First-principles data

## CdTlP3O6 (R3)
PBEsol results
electron band mass: 0.87 mₑ

## CsRb3Au2Bi2 (Pm, No. 6)
r²SCAN+D3(BJ)-ATM results
electron band mass: 0.24 mₑ

## CaGa2SiN4 (I-42m, No. 121)
AM05 results
electron band mass: 0.23 mₑ

## Mg2CdZnTe4 (P-4m2, No. 115)
r2SCAN results
electron band mass: 0.16 mₑ

## CsRbS2 (Imm2)
rMS-RPBEl results
electron band mass: 0.77 mₑ

## ordered Cs1.5K0.5S (P-4m2, No. 115)
PBEsol results
electron band mass: 0.35 mₑ

## CdSc2S4 (P-42m, No. 111)
PBEsol results
electron band mass: 0.37 mₑ

## K2ZnZrS4 (P2/m, No. 10)
vdW-DF3-opt1 results
electron band mass: 0.50 mₑ

## KMgAsCl6 (P312)
LDA results
electron band mass: 1.40 mₑ

## Au2GeS3 (Cc, No. 9)
vdW-DF-cx results
remark: doubtful: the gap is so narrow that the bands may be inverted
electron band mass: 0.16 mₑ

## Rb4SeTe (R-3m)
HLE16 results
electron band mass: 0.43 mₑ

## Ag3CuS2 (R-3m)
PBEsol results
electron band mass: 0.40 mₑ